DFT results

## VBC(11-20) surface [P-6m2], 6.9 Å thick film
GGA-PBE results
density of states within about 0.2 eV of the Fermi level: 0.615 states/eV per atom

## ZrVSe4 [Pc], (010) surface, 19.0 Å film
r²SCAN results
density of states within about 0.2 eV of the Fermi level: 0.332 states/eV per atom
spin polarisation near the Fermi level: 74.43 %
largest spin moment on one atom: 1.651 μB

## NbW2SiGe5 [Cm]
GGA-PBE results
density of states within about 0.2 eV of the Fermi level: 0.306 states/eV per atom

## Re2N(10-10) surface [P63/mmc], 9.9 Å thick film
GGA-PBE results
density of states within about 0.2 eV of the Fermi level: 0.548 states/eV per atom

## IrCoAl2, (110) thin film, approximately 8 Å thick
GGA-PBEsol results
density of states within about 0.2 eV of the Fermi level: 0.629 states/eV per atom

## tetragonal dimanganese arsenide(001) surface [P4/nmm], 6.3 Å thick film
r²SCAN results
density of states within about 0.2 eV of the Fermi level: 0.555 states/eV per atom
spin polarisation near the Fermi level: 31.71 %
largest spin moment on one atom: 3.865 μB

## Ta2Nb2CN3(010) surface [C2/m], 6.0 Å thick film
GGA-PBE results
density of states within about 0.2 eV of the Fermi level: 0.595 states/eV per atom

## Ti2AlAs(100) surface [Imm2], 6.9 Å thick film
GGA-PBE results
density of states within about 0.2 eV of the Fermi level: 0.981 states/eV per atom

## bcc Fe [Im-3m], (001) surface, 4.2 Å film
r²SCAN results
density of states within about 0.2 eV of the Fermi level: 0.970 states/eV per atom
spin polarisation near the Fermi level: -63.04 %
largest spin moment on one atom: 3.209 μB

## HfCoNiSi2 [P4/nmm]
r²SCAN results
density of states within about 0.2 eV of the Fermi level: 0.474 states/eV per atom

## tungsten monocarbide (WC), (11-20) thin film, ≈9 Å thick, C → P substitution at the outermost C sites
optB88-vdW results
density of states within about 0.2 eV of the Fermi level: 0.538 states/eV per atom

## epsilon-dititanium nitride(001) surface [P42/mnm], 6.0 Å thick film
GGA-PBE results
density of states within about 0.2 eV of the Fermi level: 1.079 states/eV per atom

## CuSn4(110) surface [Ccce], 11.1 Å thick film
DFT-LDA results
density of states within about 0.2 eV of the Fermi level: 0.463 states/eV per atom

## WMoSi4, (100) thin film, film thickness ca. 8 Å, Miller indices {001} referred to the underlying tetragonal lattice
GGA-PBEsol results
density of states within about 0.2 eV of the Fermi level: 0.568 states/eV per atom

## metallic silver (Ag), (0001) thin film, approximately 12 Å thick
GGA-PBE results
density of states within about 0.2 eV of the Fermi level: 0.290 states/eV per atom

## rock-salt HfC [Fm-3m], (001) surface, 9.2 Å film
GGA-PBEsol results
density of states within about 0.2 eV of the Fermi level: 0.158 states/eV per atom